Simulation summary

crystal & space group & case & theory & remark & result \\
\hline
rhombohedral ordered Sn$_{0.75}$Si$_{0.25}$O$_{2}$ & R$\bar{3}$ & - & PBEsol & - & directional harmonic mean hole mass ⟨1/m$_{h}$*⟩⁻¹ 2.218 mₑ; VRH shear modulus G 116.8 GPa; E$_{Hill}$ 300.4 GPa; elastic modulus C$_{11}$ 417.2 GPa; elastic modulus C$_{12}$ 174.8 GPa \\
Ga2AlAs3 & Imm2 & -1% biaxial strain in the (001) plane & PET-OMAD-S+D3(BJ) (machine-learned potential) & - & min. optical phonon freq. at Γ (imag. as negative) 67.64 cm^-1 \\
monoclinic Ag2 Al3 Co2 & Cm & +2% [001] uniaxial strain & LDA (VWN) & - & theoretical band gap 0.00 eV \\
B2 NbRu & Pm-3m & - & PBE & doubtful: the cell is unstable against strain in DFT & elastic modulus C$_{11}$ 140.5 GPa; elastic modulus C$_{12}$ 281.0 GPa; elastic modulus C$_{44}$ 71.70 GPa \\
rhombohedral Ge1 Li8 O6 & R$\bar{3}$ & -0.8% (0001) biaxial strain & PBEsol & - & lattice constant a 5.289 Å; cell parameter along the c axis 14.76 Å; density 3.123 g/cm3; avg. NN distance r$_{NN}$ 1.903 Å; minimum first-shell coordination distance d$_{min}$ of Ge 1.952 Å; longest Ge–neighbour distance in the first coordination sphere 1.952 Å \\
hexagonal Ag3 Co1 & P$\bar{6}$m2 & -2% (0001) biaxial strain & PBE & - & net magnetic moment μ 0.42 μ_B/atom \\
orthorhombic In3 P2 Sb1 & C222$_{1}$ & - & PBE & - & heat of formation -0.16 eV atom⁻¹ \\
NiAs-type VS & - & - & MS2 & - & theoretical band gap 0.00 eV \\
Na2Cu2SeTe & P4mm & - & PBEsol & - & volume 20.3 Å³/atom \\
tetragonal ordered Ge$_{0.75}$Si$_{0.25}$ & P$\bar{4}$m2 & -1% (100) biaxial strain & PET-MAD-S 1.6 (machine-learned potential) & - & volume 21.8 Å³/atom \\
monoclinic Co1 Ni6 Pt1 Si4 & Pm & -0.8% [010] uniaxial strain & PBE & - & longest Co–neighbour distance in the first coordination sphere 2.832 Å; average strain perpendicular to the loading direction 0.371 % \\
monoclinic Co1 Cu2 & C2/m & - & PBEsol & - & net magnetic moment μ 0.55 μ_B/atom \\
orthorhombic ordered GaP$_{0.75}$As$_{0.25}$ & Amm2 & +0.75% [100] uniaxial strain & PBEsol & - & volume 20.8 Å³/atom \\
Li2PbSi & P63/mmc & - & MACE-MPA-0 (machine-learned potential) & - & heat of formation 0.14 eV atom⁻¹ \\
half-Heusler ScPdSb & F$\bar{4}$3m & - & CHGNet 0.3.0 (machine-learned potential) & - & volume 21.8 Å³/atom \\
orthorhombic La1 O6 Pb2 Ta1 & Pmm2 & - & PBEsol & - & volume 17.1 Å³/atom \\